First-principles data

1. otherwise uncovered (001) face of silicon in its 2×1 reconstruction, loss peak (mostly the Ge-H stretch of GeH bonded to Ge and two Si) in the infrared difference spectrum (after less before, reacting groups only, field normal to the surface, 20 cm-1 line width) of the step Cl* + H* → HCl(g) (at the two atoms of one dimer (Ge-Cl and Ge-H)), simulation cell of 2.4 nm²: r2SCAN+rVV10 (remark: not checked against measurements; this method's intensities are noisy on Si and Ge, and weak ones by twofold or more; the product may have lower forms) loss of infrared intensity per cell, expressed as that of a single line of equal height 14 km/mol
2. hydroxylated (0001) surface of α-Al₂O₃ at a bridging OH coverage of 15.3 nm⁻², loss peak (mostly the O-H stretch of OH bonded to two Al; the lower in wavenumber of 2 such) in the infrared difference spectrum (after less before, reacting groups only, field normal to the surface, 20 cm-1 line width) of the step O-H* + SiMe2(NMe2)2 → O-SiMe2(NMe2)* + HNMe2, simulation cell of 1.4 nm²: r2SCAN+rVV10 (remark: not checked against measurements; the product may have lower forms) loss of infrared intensity per cell, expressed as that of a single line of equal height 7.1 km/mol